Computed values

bare Rh(111) surface, Cl atom (bonded to Mo) of intact adsorbed MoCl5, adsorption density 1.01 nm⁻²
functional: r²SCAN ΔSCF on r²SCAN+rVV10 geometries
remark: not checked against measurements; includes a rearrangement of the slab
Cl 2p3/2 BE shift, initial-state part (adsorbate-free surface WF added, reference: Cl bonded to H in gas-phase HCl): -0.94 eV